Computed values

PBEsol (partly with r2SCAN force constants) + T-matrix and Boltzmann transport gives La$_\text{Si}$ in 3C-SiC (F-43m, no. 216) (defects of charge -1, ignoring scattering from mobile carriers) (remark: the same calculation in r2SCAN missed its lab check on dopants that give free carriers; the defect's scattering is probably a little low; may not be converged in the phonon mesh; from a small supercell, whose images affect the defect strongly) a defect density threshold for 10% suppression of κ$_{ph}$ at T = 300 K of 2.1e+18 cm⁻³ and a defect density threshold for 50% suppression of κ$_{ph}$ at T = 300 K of 3.8e+19 cm⁻³.
HSE06 (partly with r2SCAN force constants) + T-matrix and Boltzmann transport predicts that F$_\text{i}$ in C (Fd-3m, no. 227) (electrically neutral, paramagnetic with 1 unpaired e⁻) (remark: the same calculation in r2SCAN missed its lab check; leaves out scattering by the defect's spin or reorientation; from a small supercell, whose images affect the defect strongly; rough, as an atom is too loosely held to be harmonic) has a defect density threshold for 10% suppression of κ$_{ph}$ at T = 300 K of 2.3e+18 cm⁻³ and a defect density threshold for 50% suppression of κ$_{ph}$ at T = 300 K of 4.3e+19 cm⁻³.
HSE06 (partly with r2SCAN force constants) + T-matrix and Boltzmann transport predicts that F$_\text{O}$ in α-Al$_{2}$O$_{3}$ (R-3c, no. 167) (defect charge -1, off-center F resembling an interstitial next to a vacancy, scattering by free carriers excluded, mean over crystal directions) (remark: the same calculation in r2SCAN missed its lab check on dopants that give free carriers; the defect's scattering is probably a little low) has a defect density threshold for 10% suppression of κ$_{ph}$ at T = 300 K of 1.8e+19 cm⁻³ and a defect density threshold for 50% suppression of κ$_{ph}$ at T = 300 K of 2.5e+20 cm⁻³.
HSE06 (partly with r2SCAN force constants) + T-matrix and Boltzmann transport gives Na$_\text{Mg}$ in B1 MgO (defects of charge -1, ignoring scattering from mobile carriers) (remark: the same calculation in r2SCAN missed its lab check on dopants that give free carriers; the defect's scattering is probably a little low) a defect density threshold for 10% suppression of κ$_{ph}$ at T = 300 K of 1.6e+20 cm⁻³.